Computed values

Task: estimate the r²SCAN+U result for triclinic TlW(PO4)2 in #2.
Answer: calculated direct band gap 1.59 eV and calculated band-gap energy (incl. SOC) 1.57 eV